DFT results

1. PdPt5P (P4/mmm): r2SCAN atomic volume 15.2 Å^3/atom
2. VO2F (P1, triclinic): r2SCAN energy separation ΔE to the next valence band 0.24 eV
3. Ti3Mn3SiAs2 (P-62m, hexagonal): r2SCAN (remark: metallic, and in good metals electrons carry most of the heat) ratio of bulk modulus to shear modulus 1.57, longitudinal elastic wave velocity (vl) 6.13 km s⁻¹, shear-wave speed cs 3.60 km s⁻¹, Debye velocity 3.99 km s⁻¹, Debye temperature 485 K, minimum lattice contribution to the thermal conductivity 1.2 W/(m·K)
4. In2SeS (P3m1, trigonal): r2SCAN+rVV10 5s-projected electron count per In site in the occupied bands 1.3, occupied In 5s band centre relative to the VBM -4.29 eV, 5p-projected electron count per In site in the occupied bands 1.4, 4p-projected electron count per Se site in the occupied bands 4.5, occupied Se 4p band centre relative to the VBM -3.43 eV, 3p-projected electron count per S site in the occupied bands 4.6